[DFT-r2SCAN] nickel antimonide Ni3Sb (Fm-3m), constrained to the Ni3Al lattice: net magnetic moment = 0.0 μB per atom
[DFT (LDA)] ordered Ge0.5Si0.5CrTe3 (R3): net magnetic moment = 0.6 μB per atom
[DFT-PBE] IrCo6 (Cmcm): net magnetic moment = 1.5 μB per atom
[DFT (LDA)] CuCoSeTe, sheet, on the lattice of FeCoSeTe: net magnetic moment = 0.5 μB per atom